Within N12, Al2 As2 Ga1 In1 Sb2 (No. 8) is found to have a mean atomic volume of 27 Å³/atom.

Substitutional Bi on the Zn site (site 1 of 2) in Cd1 Mg1 Se4 Zn2 (No. 156) (site fraction 1/8) was studied in r2SCAN+D4 (remark: doubtful: the moment doesn't fit the electron count, so bands are partly filled on this k-mesh), where its M_tot per cell equals 0.889 μ_B and its largest on-site spin moment equals 0.296 μ_B.

Within r2SCAN+D3(BJ), a two-dimensional structure of Nb1 Pt1 S2 Se2 (No. 6) (2 ML) is found to have a cleavage energy of 0.5 J/m^2.

Within r²SCAN, neutral antisite Nb on the Bi sublattice in bismuth niobate (No. 88) (relative to the pure elements, supercell of 24 atoms) is found to have a formation energy E_f of -1.3 eV.

Within r2SCAN+SOC, the (101) Nb1 V5 W4 surface (No. 123) (film thickness 12.0 Å) (remark: doubtful: it includes the strain energy of another functional's geometry) is found to have a γ_surf of 3.3 J/m^2.

Within SOGGA, a neutral Al-on-Ca antisite in Ca2Rh3Al (R-3m) (24-atom cell, from the pure elements) (remark: doubtful: it includes the strain energy of another functional's geometry) is found to have a formation energy E_f of 0.3 eV.

Within HSE06, the (110) Ga1 Re1 Si1 surface (No. 129) (film thickness 9.0 Å) (remark: doubtful: it includes the strain energy of another functional's geometry) is found to have a γ_surf of 2.4 J/m^2.

In3AlGaP5 (C2221) was studied in SevenNet-0 (machine-learned potential), where its bulk modulus equals 64 GPa.